Computed values

We ran r2SCAN on Fe in place of Ga at the interface of Pt(110) on β-Ga2O3(100) (1.89×10¹⁴ per cm²) (remark: a nearly equal site gives another shift; an idealized interface; this method failed its lab check on Si and Ge) and found that its E_seg from bulk β-Ga2O3 is -0.33 eV and its electron Schottky barrier height shift, doped minus undoped is 0.02 eV.